Computed values

| Crystal | Symmetry | System | Functional | Result |
|---|---|---|---|---|
| Ba3GeN | C2/m, #12 | - | r²SCAN+rVV10 shifted to the HSE06 gap | calculated optical absorption onset relative to Eg 0.24 eV; direct absorption edge (α = 10 μm⁻¹) 1.00 eV; direct absorption coefficient at 589 nm 30 per μm; ideal PCE at 0.5 μm absorber thickness (direct transitions only) 8.5 % |
| Cs3CaGe2Br9 | P-3m1, #164 | - | r²SCAN+rVV10 | average Bader volume per Cs atom 40.1 Å³; average Bader volume per Ca atom 13.2 Å³; average Bader volume per Ge atom 16.8 Å³; average Bader volume per Br atom 38.8 Å³ |
| La3RuCu | C2/m | - | DFT (r2SCAN) | avg. Bader charge (La) 0.94 e; avg. Bader charge (Ru) -1.66 e; avg. Bader charge (Cu) -1.17 e |
| CaIrPdSn2 | P4/nmm | - | DFT (r2SCAN) | imaginary dielectric function ε2 (interband only) at 0.5 eV 74; imaginary dielectric function ε2 (interband only) at 0.75 eV 58; imaginary dielectric function ε2 (interband only) at 1 eV 41; imaginary dielectric function ε2 (interband only) at 1.25 eV 26; imaginary dielectric function ε2 (interband only) at 1.5 eV 17; imaginary dielectric function ε2 (interband only) at 2 eV 8.9 |
| Sn5SbSe4 | I4/m, #87 | - | r²SCAN+rVV10 | imaginary dielectric function ε2 (interband only) at 3 eV 18; imaginary dielectric function ε2 (interband only) at 5 eV 3.7 |
| Pd2CuAu | P4/mmm | - | DFT (r2SCAN) | unscreened plasma energy of the conduction electrons 6.38 eV; smallest eigenvalue of the unscreened plasma frequency tensor 5.87 eV; −ε′/ε″ (633 nm) 0.58; solar absorptance αs (opaque) 34 %; visible light transmission (VLT) through a 10 nm film 30 %; hyperbolic window width 0.00 eV |
| B8O | P2_1/m, #11 | - | DFT (r2SCAN) | E_f -0.57 eV per atom |
| Y6Pd16Al7 | Fm-3m, #225 | - | DFT (r2SCAN) | calculated energy gap 0.00 eV |
| CaCrO4 | Cmcm, #63 | - | r²SCAN shifted to the HSE06 gap | zero-frequency electronic refractive index 2.05; optical permittivity ε_opt 4.20; index of refraction n for 589 nm light 2.13; birefringence in the long-wavelength limit 0.093; birefringence at 589 nm 0.105; Abbe number (νd) 17 |
| Cs2PaPu2Se6 | C2/m, #12 | - | r²SCAN+rVV10 | formation energy relative to the convex hull 10 meV atom⁻¹; cohesive energy of the solid 4.69 eV per atom; mass per unit volume 6.08 g/cm^3; formation energy with SOC -1.766 eV per atom |
| Cu3Sb2 | Ibam | - | DFT (r2SCAN) | EFG tensor eigenvalue Vzz for Sb 3.05 ×10²¹ V/m²; electric field gradient asymmetry η at the antimony nucleus 0.62; magnitude of e²qQ/h at the Sb site 40.1 MHz; highest ν_NQR(Sb) 11.3 MHz |
| Sr3Pm2UP6 | C2/m, #12 | - | r²SCAN+rVV10 shifted to the HSE06 gap | index of refraction at 589 nm for light polarized perpendicular to the ab-plane 3.19; a-axis refractive index at 589 nm 4.13; nb(589 nm) 4.18 |
| Mg6Ir2Au | P-3m1, #164 | - | DFT (r2SCAN) | Fermi-level DOS including spin-orbit effects 0.39 per eV per atom |
| CoFe(PO4)2 | P2_1/m, #11 | - | r²SCAN+U | elastic constant C46 -2.9 GPa |
| C6H4BF3N2Se | P-1, #2 | - | r²SCAN+rVV10 | average Bader volume per C atom 10.3 Å³; average Bader volume per H atom 6.1 Å³; average Bader volume per B atom 1.1 Å³; average Bader volume per N atom 13.3 Å³; average Bader volume per Se atom 23.1 Å³; average Bader volume per F atom 16.1 Å³ |
| C10H16N2S4 | P-1, #2 | - | r²SCAN + spin-orbit coupling | valence-band spin splitting Δv 0.00 meV; valence-band linear Rashba/Dresselhaus spin-splitting coefficient 0.00 eV Å; spin splitting of the conduction band 0.00 meV; conduction band spin splitting parameter αc 0.00 eV Å |
| WMoCo | Fddd, #70 | - | DFT (r2SCAN) | Fermi-level DOS including spin-orbit effects 0.69 per eV per atom |
| C6H18FeHgN4S5Sb2 | P-1 | - | r²SCAN+rVV10 | B/G 2.22; speed of longitudinal sound waves 3.07 km/s; transverse acoustic velocity 1.63 km/s; mean sound speed 1.82 km/s; ΘD 240 K; minimum lattice thermal conductivity 0.69 W m⁻¹ K⁻¹ |
| TlAg2SrF8 | P2/m, #10 | - | DFT (r2SCAN) | μ_0M_s 0.067 T; DOS spin polarization at EF -100 % |
| OsBeSi | I4mm, #107 | - | DFT (r2SCAN) | cohesive energy per atom with spin-orbit coupling (SOC) 5.90 eV per atom |
| La5Sn11 | Immm | - | DFT (r2SCAN) | average Bader volume per La atom 24.1 Å³; average Bader volume per Sn atom 32.0 Å³ |
| CaPu3Br8 | R-3m | - | r²SCAN+rVV10 | average volume per atom 33.5 A^3/atom |
| Ti4Mo3Ir | Pmmm, #47 | Ir-193 Mossbauer data | DFT (r2SCAN) | isomer shift at Ir nuclei with respect to a metallic Ir absorber 1.48 mm/s |
| Sr2NpSe4 | Pbam, #55 | - | r²SCAN+rVV10 | average volume per atom 29.8 A^3/atom |
| FrKAuSb | P2_1/m, #11 | - | r²SCAN+rVV10 shifted to the HSE06 gap | calculated optical absorption onset relative to Eg 0.89 eV; direct absorption edge (α = 10 μm⁻¹) 2.27 eV; direct absorption coefficient at 589 nm 2.9 per μm; ideal PCE at 0.5 μm absorber thickness (direct transitions only) 17.0 % |
| LiCa2Br5 | Cmcm | - | r²SCAN+rVV10 | NN Li–Br separation 2.56 Å; NN Ca–Br separation 2.81 Å |
| Y3Pd2Si4 | C2/m, #12 | - | DFT (r2SCAN) | yttrium 4d occupation number per atom 2.0; band center ε_4d − EF of occupied Y states -2.46 eV; palladium 4d occupation number per atom 9.3; band center ε_4d − EF of occupied Pd states -3.84 eV; silicon 3p occupation number per atom 3.0; band center ε_3p − EF of occupied Si states -3.08 eV |
| NO3Br | P2_12_12_1, #19 | - | r²SCAN+rVV10 shifted to the HSE06 gap | direct absorption edge (α = 1 μm⁻¹) 4.00 eV; calculated optical absorption onset relative to Eg 0.34 eV; direct absorption edge (α = 10 μm⁻¹) 4.59 eV; direct absorption coefficient at 589 nm 0.00 per μm; ideal PCE at 0.5 μm absorber thickness (direct transitions only) 0.0 % |
| Zn3(BO3)2 | P-1, #2 | - | DFT (r2SCAN) | E_f -2.08 eV per atom |
| Sr2BiGaS5 | Cmc2_1, #36 | - | r²SCAN+rVV10 | average volume per atom 24.2 A^3/atom |
| Ba8In2Ga | C2/m | - | DFT (r2SCAN) | bulk elastic modulus 15 GPa |
| Tl3AsSe4 | Pnma, #62 | - | r²SCAN+rVV10 shifted to the HSE06 gap | zero-frequency electronic refractive index 3.01; optical permittivity ε_opt 9.08; index of refraction n for 589 nm light 3.52; birefringence in the long-wavelength limit 0.163; birefringence at 589 nm 0.117; direct absorption edge (α = 1 μm⁻¹) 1.59 eV |